## (101̄1) TaTi₂ surface (P6/mmm, hexagonal), 4.5 Å slab
PET-MAD-S 1.6 (machine-learned potential) results
remark: doubtful: the cells may differ in a second way, such as a distortion that only some of them made, so their differences needn't come from the stated change
surface energy per unit area: 2.26 J/m^2

## (0 1 0) ZnSnCdO₃ surface (P2₁/m, monoclinic), 8.8 Å slab
HISS results
conduction band minimum below the vacuum level: 3.66 eV

## (1 0 0) MnSc₂Ge₂ surface (P4/mbm, tetragonal), 13.0 Å slab
PBEsol results
remark: not the ground state
total magnetic moment per atom: 0.58 Bohr magnetons per atom

## lutetium vanadate (C2/c, monoclinic), point defect Sc_Lu, substitution level 1/4
HSE06 results
computed largest gap near EF: 4.070 eV
computed electronic gap between occupied and empty levels: 4.070 eV
observed: undoped LuVO4 (I41/amd): band gap 3.8 eV (single crystal)

## SnZnPSb (I2₁2₁2₁, orthorhombic)
LDA results
computed electronic gap between occupied and empty levels: 0.062 eV

## ordered In₁.₅Ga₀.₅NAs (Cmm2, orthorhombic), point defect V_N[0], 32 atoms/cell
HSE06 results
D(E) averaged from about 0.4 eV below to about 0.4 eV above EF: 0.100 states/eV per atom

## CrRbSe₂ (P3̄m1, trigonal), point defect I_Se, substitution level 1/18
M05 results
net spin magnetisation per cell: 28 μ_B
maximum local spin moment: 3.552 μ_B

## (1 0 0) Hf₆C₃N₂O surface (C2/m, monoclinic), 13.7 Å slab
HSE06 results
remark: doubtful: it includes the strain energy of another functional's geometry
surface energy per unit area: 2.02 J/m^2

## Al₂Zr₅Sb (Fmmm, orthorhombic), point defect V_Zr[0] (14-fold site), 32 atoms/cell
MS-PBEl results
D(E) averaged from about 0.4 eV below to about 0.4 eV above EF: 0.982 states/eV per atom

## AlPdPt (Pnma, orthorhombic), point defect V_Al[0], 24 atoms/cell
HSE06 results
D(E) averaged from about 0.4 eV below to about 0.4 eV above EF: 0.285 states/eV per atom

## (112̄0) AgCo surface (P3m1, trigonal), 6.7 Å slab
HSE06 results
remark: doubtful: it includes the strain energy of another functional's geometry
surface energy per unit area: 1.07 J/m^2

## HfPtPd2 (Cmcm), (001) surface, 4.6 Å film
HSE06 results
D(E) averaged from about 0.2 eV below to about 0.2 eV above EF: 0.295 states/eV per atom

## AuPtCa₂ (P4/mmm, tetragonal), point defect Pd_Au, substitution level 1/8
PBEsol results
substitutional energy: 0.18 eV

## PtCo₂ (I4/mmm, tetragonal), point defect Cᵢ[0], 27-atom simulation cell, Pt-rich chemical potentials
SevenNet-0 (machine-learned potential) results
E_f: 0.30 eV

## ordered Ga₀.₂Al₀.₈As₀.₆Sb₀.₄ (I4̄m2, tetragonal)
HSE06 results
cell parameter a: 4.157 angstrom
cell parameter along the c axis: 29.39 angstrom

## mercury(II) selenide (P4₂/mnm, tetragonal), point defect Cu_Hg, substitution level 1/16
HSE06 results
remark: doubtful: it includes the strain energy of another functional's geometry
substitutional energy: 0.84 eV

## Ni₄PtMn₃ (Cmmm, orthorhombic), point defect Ag_Pt, substitution level 1/4
r2SCAN results
cell parameter a: 5.493 angstrom
unit-cell edge length b: 10.96 angstrom
cell parameter along the c axis: 3.315 angstrom
mean distance between the dopant and its 12 nearest neighbours: 2.651 angstrom
ΔV_atom/V_atom: 0.382 %

## (1 0 0) BiSr₂RbO₅ surface (Immm, orthorhombic), 6.3 Å slab
MACE-MPA-0 (machine-learned potential) results
surface energy per unit area: 0.64 J/m^2

## (1 0 0) RuK₂Cl₄Br₂ surface (I4/mmm, tetragonal), 10.4 Å slab
r2SCAN+D3(BJ)-ATM results
conduction band minimum below the vacuum level: 5.92 eV

## ordered VZn₀.₅Hg₁.₅Ga (Fmmm, orthorhombic)
LDA results
ΔHf: -0.06 eV per atom

## PdTi₂Si₂ (P4/mbm, tetragonal), point defect Si_Pd[0], 30-site supercell, all Δμ = 0 relative to the elemental phases
PET-OMat-S (machine-learned potential) results
E_f: 1.81 eV

## (101̄0) Fr₃OI surface (P6₃/mmc, hexagonal), 14.1 Å slab
PBEsol results
ionization potential: 3.44 eV

## SnGaMg₆ (P4/mmm, tetragonal), point defect As_Sn, substitution level 1/8
r2SCAN results
substitutional energy: -0.32 eV

## MgHgZn2TeSe3 (Cm)
HSE06 results
ΔHf: -0.78 eV per atom